DFT results

compound, system, functional, √(C33^D/ρ) [km s⁻¹]
wurtzite-type Al0.67Sc0.33N doped with titanium on 8.33% of the cation sites and carbon on 8.33% of the anion sites, "0 GPa, Al28Sc16Ti4C4N44 quasirandom supercell, single configuration", GGA-PBEsol, 8.06